compound & case & method & remark & E_bind(H) referenced to H interstitial 2.7 Å deep in a-SiO₂, EF = EV of Si, positive for binding [eV] \\
\hline
O vacancy with added H near the interface of HfO₂/SiO₂ on Si(001) (model 2) & located 0.8 Å into the amorphous SiO₂ film from interface 1, the upper (001) silicon surface & DFT (r2SCAN) & one site in one model; not checked against measurements & -1.00 \\